DFT results

| Crystal | Symmetry | System | lab value | Theory | Remark | Surface energy per unit area [J/m2] |
|---|---|---|---|---|---|---|
| (100) ordered ZrSi0.5Ge0.5 surface | Pmn2_1 | 11.5 Å thick layer | - | PET-MAD-S 1.6 (machine-learned potential) | - | 1.76 |
| (001) bcc Fe surface | - | 21.3 Å thick layer | Fe (δ, Im-3m): mean surface energy = 1.91 J/m² (at melting point, in argon, zero creep) | GGA-PBE | - | 2.49 |
| (100) KAlF4 surface | I-4m2 | 18.3 Å thick layer | - | PW91 | doubtful: it includes the strain energy of another functional's geometry | 0.24 |
| (10-11) LaAu2 surface | P6/mmm | 8.1 Å thick layer | - | LDA (VWN) | doubtful: it includes the strain energy of another functional's geometry | 0.91 |
| (11-20) ScYAlN3 surface | P3m1 | 9.5 Å thick layer | - | GGA-PBEsol | doubtful: it includes the strain energy of another functional's geometry | 2.16 |
| (110) LiLu2Pt surface | Fm-3m | 7.2 Å thick layer | - | GGA-PBEsol | - | 1.18 |
| (111) HfRh3 surface | Pm-3m | 9.1 Å thick layer | - | GGA-PBE | - | 2.10 |
| (001) Ba2CuO3 surface | Immm | 13.0 Å thick layer | - | MACE-MPA-0 (machine-learned potential) | - | 0.42 |